We ran CCSD(T)//ωB97X-D3(BJ) on the gas-phase ion-pair formation e⁻ + SeO2(OH)2 → SeO(OH)2⁺ + O⁻ + e⁻ (remark: not checked against measurements) and found that its reaction threshold energy from thermochemistry at 0 K is 11.84 eV.
When the gas-phase dissociative electron attachment e⁻ + i-C3F7OCH3 → CF3CF(O)CF3⁻ + CH3 (parent molecule: heptafluoroisopropyl methyl ether) is calculated with r2SCAN-D4//ωB97X-D3(BJ) (remark: not checked against measurements), the reaction threshold energy from thermochemistry at 0 K is -0.83 eV.
When O-atom loss on electron ionization of gaseous PbOCl (products: PbCl⁺ + O + 2 e⁻) is calculated with CCSD(T)//ωB97X-D3(BJ) (remark: not checked against measurements), the reaction threshold energy from thermochemistry at 0 K is 10.02 eV.
When the gas-phase dissociative ionization e⁻ + Al(vinyl) → Al + C2H3⁺ + 2 e⁻ is calculated with r2SCAN-D4//ωB97X-D3(BJ) (remark: not checked against measurements), the reaction threshold energy from thermochemistry at 0 K is 11.91 eV.
When the process e⁻ + SnF(OH)3 → SnF(OH)2 + OH⁻ (dissociative attachment, gas phase) is calculated with r2SCAN-D4//ωB97X-D3(BJ) (remark: not checked against measurements), the reaction threshold energy from thermochemistry at 0 K is 1.89 eV.
When the gas-phase ion-pair formation e⁻ + SiMe2(NH2)2 → SiMe2(NH2)⁺ + NH2⁻ + e⁻ is calculated with r2SCAN-D4//ωB97X-D3(BJ) (remark: not checked against measurements), the reaction threshold energy from thermochemistry at 0 K is 9.62 eV.
We ran ωB97M-V//ωB97X-D3(BJ) on the gas-phase dissociative electron attachment e⁻ + Mo(iPrCp)2H → Mo(iPrCp)H + iPrCp⁻ (remark: not checked against measurements; a ground state's spin is unsure) and found that its reaction threshold energy from thermochemistry at 0 K is 3.30 eV.
When the dissociation of an isolated VOBr2 molecule into VOBr and Br⁻ upon capture of a free electron is calculated with r2SCAN-D4//ωB97X-D3(BJ) (remark: not checked against measurements), the reaction threshold energy from thermochemistry at 0 K is 0.56 eV.
When the gas-phase ion-pair formation e⁻ + NbO2 → NbO⁺ + O⁻ + e⁻ is calculated with r2SCAN-D4//ωB97X-D3(BJ) (remark: not checked against measurements), the reaction threshold energy from thermochemistry at 0 K is 12.62 eV.
When the gas-phase dissociative electron attachment e⁻ + ZrCpMe3 → ZrMe3⁻ + Cp is calculated with ωB97M-V//ωB97X-D3(BJ) (remark: not checked against measurements), the reaction threshold energy from thermochemistry at 0 K is 4.05 eV.
We ran B2GP-PLYP-D3(BJ)//ωB97X-D3(BJ) on O-atom loss on electron ionization of gaseous SbO(OH)2 (products: Sb(OH)2⁺ + O + 2 e⁻) (remark: not checked against measurements) and found that its reaction threshold energy from thermochemistry at 0 K is 10.50 eV.
When the gas-phase dissociative electron attachment e⁻ + Y(vinyl)Cl2 → Y(vinyl)Cl⁻ (rearranged) + Cl is calculated with ωB97M-V//ωB97X-D3(BJ) (remark: not checked against measurements), the reaction threshold energy from thermochemistry at 0 K is 4.44 eV.
When the gas-phase dissociative electron attachment e⁻ + SnCl2(PMe3) → SnCl(PMe3)⁻ (as loosely held pieces) + Cl is calculated with B2GP-PLYP-D3(BJ)//ωB97X-D3(BJ) (remark: not checked against measurements; a ground state's spin is unsure), the reaction threshold energy from thermochemistry at 0 K is 3.50 eV.
When the gas-phase ion-pair formation e⁻ + PhCHO → Ph⁻ + HCO⁺ + e⁻ (parent molecule: benzaldehyde) is calculated with ωB97M-V//ωB97X-D3(BJ) (remark: not checked against measurements), the reaction threshold energy from thermochemistry at 0 K is 11.30 eV.
When the process e⁻ + Ru(CO)4(PF3) → Ru(CO)4 + PF3⁻ (dissociative attachment, gas phase) is calculated with ωB97M-V//ωB97X-D3(BJ) (remark: not checked against measurements), the reaction threshold energy from thermochemistry at 0 K is 1.83 eV.
When the gas-phase dissociative electron attachment e⁻ + SiMe2(NCO) → SiMe(NCO)⁻ + CH3 is calculated with B2GP-PLYP-D3(BJ)//ωB97X-D3(BJ) (remark: not checked against measurements), the reaction threshold energy from thermochemistry at 0 K is 1.56 eV.
When the gas-phase dissociative electron attachment e⁻ + ScMe2 → ScMe + CH3⁻ is calculated with r2SCAN-D4//ωB97X-D3(BJ) (remark: not checked against measurements), the reaction threshold energy from thermochemistry at 0 K is 2.69 eV.
We ran B2GP-PLYP-D3(BJ)//ωB97X-D3(BJ) on the gas-phase dissociative ionization e⁻ + ZnFCl → ZnCl + F⁺ + 2 e⁻ (remark: not checked against measurements) and found that its reaction threshold energy from thermochemistry at 0 K is 22.48 eV.
When electron-impact ion-pair formation from gas-phase GeCl2Br giving GeClBr⁺ and Cl⁻ is calculated with r2SCAN-D4//ωB97X-D3(BJ) (remark: not checked against measurements), the reaction threshold energy from thermochemistry at 0 K is 8.34 eV.
We ran PBE0-D3(BJ)//ωB97X-D3(BJ) on the gas-phase dissociative electron attachment e⁻ + WF2Cl3 → WF2Cl2⁻ + Cl (remark: not checked against measurements) and found that its reaction threshold energy from thermochemistry at 0 K is 1.04 eV.
We ran PBE0-D3(BJ)//ωB97X-D3(BJ) on the gas-phase dissociative ionization e⁻ + SnCl2(OMe) → SnCl2⁺ + OCH3 + 2 e⁻ (remark: not checked against measurements) and found that its reaction threshold energy from thermochemistry at 0 K is 11.07 eV.
We ran CCSD(T)//ωB97X-D3(BJ) on the gas-phase ion-pair formation e⁻ + TeH(OSiMe3) → Te(OSiMe3)⁺ + H⁻ + e⁻ (remark: not checked against measurements) and found that its reaction threshold energy from thermochemistry at 0 K is 9.79 eV.
When the gas-phase dissociative ionization e⁻ + Sn(tBu)(NMe2)2 → Sn(tBu)(NMe2) + NMe2⁺ + 2 e⁻ is calculated with r2SCAN-D4//ωB97X-D3(BJ) (remark: not checked against measurements; a ground state's spin is unsure; the ion is taken intact, though it has a lower isomer), the reaction threshold energy from thermochemistry at 0 K is 9.80 eV.
We ran CCSD(T)//ωB97X-D3(BJ) on the gas-phase ion-pair formation e⁻ + CF3C≡CF → C3F3⁺ + F⁻ + e⁻ (parent molecule: tetrafluoropropyne) (remark: not checked against measurements) and found that its reaction threshold energy from thermochemistry at 0 K is 9.79 eV.